Computed values

[RPBE//rev-vdW-DF2] the reaction CHCCCH2CHC* → CCHCH2CC* + CH* on Ir(111) (remark: not checked against measurements): reaction energy (each species adsorbed separately) = -0.14 eV
[rev-vdW-DF2] SiMe3(NEt2) adsorbed on bare RuO2(110), molecularly adsorbed at 0.85 per nm² (remark: at best metastable, as a reacted form is lower in r2SCAN+rVV10): shortest bond from adsorbate H to surface Ru = 1.98 Å
[transition-state theory on optB88-vdW//r2SCAN+rVV10] clean Ru(0001) surface, reaction Si(OH)(OtBu)3 → Si(OtBu)3* + OH* (Si(OH)(OtBu)3 = tris(tert-butoxy)(hydroxy)silane), 10 Pa gas pressure, 1.01 nm² cell (remark: r2SCAN+rVV10 missed its lab check on sticking probabilities; a lower path may exist; crowded by its periodic images; the product can fall back, so it assumes a further step that takes 1 s; with estimated vibrations): log10 of the net rate per site in s⁻¹, ignoring competing reactions (150 °C) = -1.6, log10 of the net rate per site in s⁻¹, ignoring competing reactions (250 °C) = -1.4, log10 of the net rate per site in s⁻¹, ignoring competing reactions (350 °C) = -2.2, log10 of the net rate per site in s⁻¹, ignoring competing reactions (450 °C) = -4.0
[rev-vdW-DF2//r2SCAN+rVV10] α-AlF3(01-12) at its sixfold site, ligand transfer F* + GeCl4 → Cl* + GeFCl3, which hands Cl to a top Al atom (originally bonded to 6 F), 1.92 nm² cell (remark: not checked against measurements): adsorption energy before reaction (negative if bound) = -0.54 eV, reaction energy (from the separated reactants to the separated products) = 0.46 eV, reaction energy (from the separated reactants to the adsorbed products, before desorption) = -0.66 eV, desorption energy of the gaseous product = 1.12 eV
[r2SCAN+rVV10] freestanding (001)-oriented film of TiO2 in the α-PbO2 structure (Pbcn, 2 cation layers thick), Miller indices referred to a 4.5 × 5.5 × 4.9 Å cell, clean surface (remark: not checked against measurements; the film left that phase as it relaxed, and what it became depends on the search): spacing between cation layers 1 and 2 (counted from the surface, mean of both faces) = 2.259 Å
[rev-vdW-DF2 with HSE06 band edges] zinc-blende AlAs (space group F-43m), Pb on Al's site, with the pure elements as reservoirs (remark: not checked against measurements): formation energy with Fermi level in mid gap = 2.01 eV, most stable charge with Fermi level in mid gap = 1 e
[r2SCAN on r2SCAN+rVV10 geometries] amorphous phase of SiO2, reaction Si-O + HBr → Si-Br + H-O of one molecule with one Si-O bond, for one representative 1.6 Å Si–O bond, attacked Si coordinated by 4 O, leaving O by 2 Si, Si–O–Si angle 165° (remark: barely checked against measurements; a learned potential made the glass; probably about 0.2 eV too low, to judge by coupled cluster on molecules; the attacked bond doesn't fully break): transition-state energy (relative to the free gas and the empty glass) = 2.09 eV, activation barrier (from the molecule's lowest state beside the bond) = 2.24 eV
[transition-state theory on r2SCAN+rVV10] P2O5-SiO2 glass with an atomic ratio Si:P of 8:1 (model composition Si32P4O74), one H2 molecule, diffusion bottleneck of a single cell, in an Si9P1O10 ring, centered 2.29 Å from the closest atom of the guest-free glass, closest contact d(H–O) = 2.24 Å (remark: not checked against measurements; the glass is a bond-switching model; uncertain by an order of magnitude or more; a real film may be far more permeable): log10 of the permeability in mol/(m s Pa) (that cell's, dilute gas, 25 °C) = -19.2, log10 of the permeability in mol/(m s Pa) (that cell's, dilute gas, 200 °C) = -17.0, log10 of the permeability in mol/(m s Pa) (that cell's, dilute gas, 400 °C) = -15.8, log10 of the permeability in mol/(m s Pa) (that cell's, dilute gas, 900 °C) = -14.6